Compound & System & Functional & Remark & ¹⁷⁷Hf Fermi contact hyperfine interaction [MHz] & ¹⁷⁷Hf anisotropic hyperfine parameter b (A∥ = a + 2b) [MHz] \\
\hline
monoclinic hafnium oxide & oxygen divacancy (VO–VO), charge +1, spin 1/2, on the O site with 4 Hf at a mean 2.20 Å and the O site with 3 Hf at a mean 2.08 Å, about C1 symmetry, nucleus: Hf with 5 O at 2.02 to 2.16 Å, 4.06 Å from the atom with the most spin & r2SCAN on HSE06 geometries & hardly checked against measurements for such a metal; the orbital term is left out, and may be large; the isotropic part lacks core polarization & 42.4 & 6.66 \\